First-principles data

Within DFT (r2SCAN), Cu2ZnHfTe4 (P-42m) is found to have a r2SCAN high-frequency relative permittivity of 8.00.